Calculated properties

According to optB88-vdW//rev-vdW-DF2, the reaction 2 Ni(tmeda)Cl2(g) + SiHCl3(g) + 3 H2(g) → Ni2Si(s) + 2 tmeda(g) + 7 HCl(g) (tmeda: tetramethylethylenediamine) (remark: this method missed its lab check, putting depositions too far uphill) has an electronic contribution to the reaction energy of 2.58 eV, a reaction free energy at 200 °C with each gas at 1 bar of -0.09 eV, a reaction free energy at 300 °C with each gas at 1 bar of -0.60 eV and a reaction free energy at 400 °C with each gas at 1 bar of -1.11 eV.